Q: What does DFT-LDA give for Nb6V (C2/m, #12)?
A: The average DOS within approximately ±0.2 eV of the Fermi level is 1.583 states/eV per atom.

Q: What does N12-SX give for Zr2GeSb3 (P-4m2)?
A: The average DOS within approximately ±0.2 eV of the Fermi level is 0.228 states/eV per atom.

Q: What does r2SCAN+rVV10 give for Ru4Ni5 (I4/mmm) (on the lattice of Fe4Ni5)?
A: The average DOS within approximately ±0.2 eV of the Fermi level is 1.331 states/eV per atom.

Task: estimate the HSE06 hybrid DFT result for Ca2PdAu3In2 (P3m1) (+1% biaxial strain in the (0001) plane).
Answer: average DOS within approximately ±0.2 eV of the Fermi level 0.373 states/eV per atom

Q: What does r2SCAN meta-GGA give for Ti4MoSi3 (Cmmm, #65) (at a pressure of 4 GPa)?
A: The average DOS within approximately ±0.2 eV of the Fermi level is 0.806 states/eV per atom.

Task: estimate the r2SCAN meta-GGA result for SrAu2In2 (P4/nmm, #129).
Answer: average DOS within approximately ±0.2 eV of the Fermi level 0.444 states/eV per atom

Task: estimate the DFT (PBEsol) result for Dy2CuGa (P4/mmm) (-2.25% uniaxial strain along [001]) (remark: not the ground state).
Answer: average DOS within approximately ±0.2 eV of the Fermi level 4.777 states/eV per atom, mean Fermi velocity ⟨vF⟩ 0.588 10⁵ m/s, spin polarisation in the vicinity of the Fermi level -85.03 %, highest spin moment of any atom 4.674 μB, total energy per atom referenced to zero strain 1.610 meV atom⁻¹ and σ_uniaxial (tensile > 0) -1.140 GPa

Q: What does r2SCAN meta-GGA give for Y3AgO (P4/mbm, #127)?
A: The average DOS within approximately ±0.2 eV of the Fermi level is 0.657 states/eV per atom.

Q: What does HSEsol give for Ti8W (I4/mmm)?
A: The average DOS within approximately ±0.2 eV of the Fermi level is 1.323 states/eV per atom.

Task: estimate the DFT (PBEsol) result for CoRuNi2Si4 (P4mm, #99) (remark: doubtful: the average over energy may be far from the value at the Fermi level itself, and can even change the other way).
Answer: average DOS within approximately ±0.2 eV of the Fermi level 0.442 states/eV per atom

Q: What does AM05 give for NiCu2 (Cmcm, #63)?
A: The average DOS within approximately ±0.2 eV of the Fermi level is 0.484 states/eV per atom.

Q: What does r2SCAN+SOC give for LiTiPb2O6 (I4/m)?
A: The average DOS within approximately ±0.2 eV of the Fermi level is 0.301 states/eV per atom.

Task: estimate the r2SCAN+SOC result for TaAg (P4/mmm, #123).
Answer: average DOS within approximately ±0.2 eV of the Fermi level 0.837 states/eV per atom

Task: estimate the r2SCAN-L result for AlB2-type HfB2 (P6/mmm) (+3% uniaxial strain along [1-100]).
Answer: average DOS within approximately ±0.2 eV of the Fermi level 0.109 states/eV per atom, total energy per atom referenced to zero strain 14.47 meV atom⁻¹ and σ_uniaxial (tensile > 0) 15.45 GPa

Task: estimate the BEEF-vdW result for TiVNiSi3 (Amm2) (on the lattice of TiNbNiSi3).
Answer: average DOS within approximately ±0.2 eV of the Fermi level 0.739 states/eV per atom

Q: What does r2SCAN+rVV10 give for ScIrCoGe (F-43m, #216) (cell parameters taken from ScIrCoSn)?
A: The average DOS within approximately ±0.2 eV of the Fermi level is 0.356 states/eV per atom, the mean Fermi velocity ⟨vF⟩ is 4.931 10⁵ m/s, the spin polarisation in the vicinity of the Fermi level is 58.96 % and the highest spin moment of any atom is 1.463 μB.